compound  system  method  result
CCHNHC adsorbed on the Ni(111) surface  -  rev-vdW-DF2  shortest adsorbate-to-substrate C–Ni bond distance 1.86 Å; intra-adsorbate C–C bond length 1.39 Å; d(C–H) in the adsorbate 1.09 Å; r_max(C–N), adsorbate-internal bonds 1.38 Å; d(N–H) in the adsorbate 1.02 Å
atomic C adsorbed on Al/Ni-terminated NiAl(110) precovered with 4.3 CO per nm²  A = 0.94 nm²  rev-vdW-DF2  shortest adsorbate-to-substrate C–Ni bond distance 1.82 Å; shortest adsorbate-to-substrate C–Al bond distance 2.02 Å